{"formula": "Zn15Ti16RuO48", "sg": "R3", "case": "wavelength: 450, thickness: 1000, diameter: 30, bias: 2, gap: own, bands: semilocal", "xc": "a photodiode's simulation (drift-diffusion, with r²SCANh's gap and AMSET on r²SCAN's bands)", "photodiode cut-off frequency [GHz]": 1.17, "quantum efficiency under 450 nm illumination [%]": 100, "bandwidth-efficiency product (BEP) [GHz]": 1.17, "photocurrent density at saturation [A/cm²]": 117.7}